Simulation summary

Task: estimate the r2SCAN+rVV10 result for the (111) surface plane of silver (Ag) (7.2-Å-thick slab) (remark: doubtful: it includes the strain energy of another functional's geometry).
Answer: surface energy per unit area 1.18 J/m^2
In experiments on Ag (Fm-3m), the mean surface energy is 1.14 J/m².

Q: What does MACE-MPA-0 (machine-learned potential) give for monoclinic Ge3Sn2SiN8 (space group Pm)?
A: The formation energy from the elements is -0.11 eV atom⁻¹.

Task: estimate the optB88-vdW result for a sheet of trigonal HfSeTe (space group P3m1) (layer count 3).
Answer: mean density of states in a window of roughly ±0.2 eV centred on EF 0.164 states/eV per atom

Task: estimate the DFT (PBEsol) result for orthorhombic MnCoNi2 (space group Pmmm) (remark: not the ground state; doubtful).
Answer: mean density of states in a window of roughly ±0.2 eV centred on EF 1.956 states/eV per atom